1. Cr1 Ru2 Sb1 (Fm-3m): r2SCAN bulk modulus 216 GPa